Calculated properties

With a mean-field microkinetic model on RPBE//rev-vdW-DF2 (worse than guessing on published processes), we obtain for thermal ALD of Mo on Mo(111) from Mo(CO)6, then HCOOH (doses: 10 Pa for 2 s then 100 Pa for 10 s, with 5 s purges) (remark: this model missed its lab check; the model has no sink for the precursor's carbon, so any that stays limits growth; saturation is unsure, as dense layers rebuild the surface; unlimited, CVD-like growth from an endless supply of gas, with solid Mo2C favoured) a net Mo growth per cycle (300 °C) of 4700 atoms/nm² and a net Mo growth per cycle (400 °C) of 12000 atoms/nm².